Computed values

rev-vdW-DF2//r²SCAN+rVV10 run on Cu (111), bare, reaction Ru(tmm)(CO)3 → Ru(tmm)(CO)2* + CO* (Ru(tmm)(CO)3 = tricarbonyl(trimethylenemethane)ruthenium) at a full inhibitor layer of CF3COOH (bound by CF3COOH → C2O2F3* + ½ H2; 6.1 per nm²), A = 1.48 nm² per cell (remark: not checked against measurements; a surface atom is drawn up, over an unknown barrier) finished: reaction energy (from the separated reactants to the adsorbed products) = 1.66 eV
HSE06 on r²SCAN geometries run on amorphous phase of In-Ga-Zn-O with 1:1:2 cation stoichiometry, O atom (bonded to 2 Ga and 1 Zn; 3.84 Å from the defect) at interstitial H (charge -1; as H on metal; nearest metals Zn at 1.7 Å, Zn at 1.9 Å, In at 2.2 Å, Zn at 2.7 Å and Ga at 3.5 Å) (remark: such values missed their lab check; a learned potential made the glass; usually not the lowest form at this charge) finished: quadrupole coupling C_Q of ¹⁷O = 6.11 MHz
DFT (PBEsol) run on tantalum disilicide (P6₂22), randomly placed Si vacancies, 5.8 defects per 100 lattice sites, i.e. 9% of the Si sublattice finished: root-mean-square displacement of the atoms from their lattice sites = 0.06 Å, largest principal strain against the perfect crystal at equal volume (in any cell, uncertain by up to 2 points) = 0.4 %
hybrid DFT (HSE06) run on baddeleyite-type hafnium dioxide, hydrogen-hydrogen pair (Hᵢ–Hᵢ), charge -1, spin 1/2, about Ci symmetry, nucleus: Hf with 7 O at 2.05 to 2.25 Å, 4.62 Å from the atom with the most spin, mean of 2 alike (remark: hardly checked against measurements for such a metal; this charge is never the stable one; the orbital term is left out, and may be large; the isotropic part lacks core polarization) finished: principal ¹⁷⁷Hf hyperfine value (smallest in size) = 8.91 MHz, principal ¹⁷⁷Hf hyperfine value (middle in size) = 9.69 MHz, principal ¹⁷⁷Hf hyperfine value (largest in size) = 9.79 MHz